DFT results

We ran r2SCAN ΔSCF on r2SCAN+rVV10 geometries on a C atom (in C6H14N; bonded to 3 H and C; one of 4 alike) of the adsorbed product of the step SiH3(NiPr2) → SiH3* + NiPr2* on Mo(110) (clean surface) (adsorbate coverage of 0.89 per nm²) (remark: its lab check passed, but had no case like this; the product may have lower forms) and found that its core-level C 1s binding energy (from the Fermi level, calibrated to one measured line) is 285.00 eV.
We ran r2SCAN ΔSCF on r2SCAN+rVV10 geometries on a C atom (bonded to N and 2 C; C-N 1.35 Å, C-C 1.39 to 1.41 Å) of intact adsorbed benzotriazole on Ir(111) with a quarter monolayer of O adsorbed at fcc hollows in a (2×2) pattern (adsorbate coverage of 0.98 per nm²) (remark: its lab check passed, but had no case like this) and found that its core-level C 1s binding energy (from the Fermi level, calibrated to one measured line) is 285.79 eV.
When a C atom (in a molecule with no bond to the surface; bonded to H, 2 C and Ru; one of 5 alike) of intact adsorbed RuCpEt(CO)2 on a-SiO2 with OH coverage of 4.1 nm⁻² (adsorbate coverage of 0.69 per nm²) is calculated with r2SCAN ΔSCF on r2SCAN+rVV10 geometries (remark: its lab check passed, but had no case like this; one small patch, and a learned potential made the glass; the surface is metastable, as it has a lower form), the core-level C 1s binding energy (from the vacuum level of the adsorbate-free surface, calibrated to one measured line) is 290.21 eV.
We ran PBEsol ΔSCF on r2SCAN+rVV10 geometries on a C atom (bonded to 3 H and B, and to Ru of the surface; one of 2 alike) of intact adsorbed BMe3 on bare RuAl(110) surface (adsorbate coverage of 1.00 per nm²) (remark: its lab check passed, but had no case like this) and found that its core-level C 1s binding energy (from the Fermi level, calibrated to one measured line) is 283.73 eV.
We ran PBEsol ΔSCF on r2SCAN+rVV10 geometries on a C atom (in C7H9; bonded to H and 2 C, and to Ru of the surface; C-C 1.46 Å, C-surface Ru 2.15 Å) of the adsorbed product of the step Ru(EtCp)2 → Ru(EtCp)* + EtCp* on O-precovered Ru(0001) (0.25 ML, hcp sites, 2×2) (adsorbate coverage of 0.99 per nm²) (remark: its lab check passed, but had no case like this; the product may have lower forms) and found that its core-level C 1s binding energy (from the Fermi level, calibrated to one measured line) is 283.81 eV.
When a C atom (in CH3O3S, which has no bond to the surface; bonded to 3 H and S) of reacted MeSO3H (split into CH3O3S (with no bond to the surface) and H (on O)) on O/TiN(111) (1 ML in bulk-continuation N sites, 1/3 of the O present as OH) (adsorbate coverage of 1.08 per nm²) is calculated with RPBE ΔSCF on r2SCAN+rVV10 geometries (remark: its lab check passed, but had no case like this; an idealized termination; other products may be lower; the hole is probably overscreened in this small cell; a charge-transfer final state, so the main line may lie higher), the core-level C 1s binding energy (from the Fermi level, calibrated to one measured line) is 286.35 eV.
When a C atom (bonded to O and Ru; one of 3 alike) of gaseous tricarbonyl(2,3-dimethylbutadiene)ruthenium (Ru(dmbd)(CO)3) (isolated-molecule calculation) is calculated with RPBE ΔSCF on r2SCAN+rVV10 geometries (remark: its lab check passed, but lacked some of these elements), the core-level C 1s binding energy (from the vacuum level, calibrated to one measured line) is 292.69 eV and the core-level C 1s binding-energy shift (relative to C bonded to 4 H in gaseous CH4) is 1.85 eV.
We ran RPBE ΔSCF on r2SCAN+rVV10 geometries on a C atom (in C6H18N3Sn; bonded to 3 H and N; one of 6 alike) of reacted Sn(NMe2)4 (split into C6H18N3Sn (on Rh) and C2H6N (on Rh)) on Rh(111) (clean surface) (adsorbate coverage of 1.01 per nm²) (remark: its lab check passed, but had no case like this; other products may be lower) and found that its core-level C 1s binding energy (from the Fermi level, calibrated to one measured line) is 285.14 eV.
When a C atom (in C6H15O3Si; bonded to 2 H, O and C; C-O 1.44 Å, C-C 1.51 Å; one of 2 alike) of the adsorbed product of the step O-H* + Si(OEt)4 → O-Si(OEt)3* + EtOH on a-InGaZnO4 with OH coverage of 6.9 nm⁻² (adsorbate coverage of 0.86 per nm²) is calculated with HSE06 ΔSCF on r2SCAN+rVV10 geometries (remark: its lab check passed, but had no case like this; one small patch, and a learned potential made the glass; the surface is metastable, as it has a lower form; the product may have lower forms), the core-level C 1s binding energy (from the vacuum level of the adsorbate-free surface, calibrated to one measured line) is 291.61 eV.
When a C atom (in C6H5S; bonded to H and 2 C, and to W of the surface; C-C 1.44 to 1.47 Å, C-surface W 2.20 Å; one of 2 alike) of reacted PhSH (split into C6H5S (on W) and H (on W)) on W(110) (clean surface) (adsorbate coverage of 0.88 per nm²) is calculated with PBEsol ΔSCF on r2SCAN+rVV10 geometries (remark: its lab check passed, but had no case like this; other products may be lower), the core-level C 1s binding energy (from the Fermi level, calibrated to one measured line) is 284.07 eV.
We ran HSE06 ΔSCF on r2SCAN+rVV10 geometries on a C atom (in C2H5Zn; bonded to 2 H, C and Zn) of reacted ZnEt2 (split into C2H5Zn (on O) and C2H5 (on Al)) on clean (0001)-oriented α-Al2O3 surface (adsorbate coverage of 0.73 per nm²) (remark: its lab check passed, but had no case like this; other products may be lower) and found that its core-level C 1s binding energy (from the vacuum level of the adsorbate-free surface, calibrated to one measured line) is 288.79 eV.
We ran r2SCAN ΔSCF on r2SCAN+rVV10 geometries on a C atom (bonded to 3 H and Si; one of 3 alike) of intact adsorbed SiMe3Cl on bare NiSi(010), in the setting Pnma, whose b is the shortest axis (coverage 0.89 per nm²) (remark: its lab check passed, but had no case like this; the thin slab distorts; the surface is metastable, as it has a lower form; at best metastable, as a reacted form is lower; the hole is probably overscreened in this small cell) and found that its core-level C 1s binding energy (from the Fermi level, calibrated to one measured line) is 284.55 eV.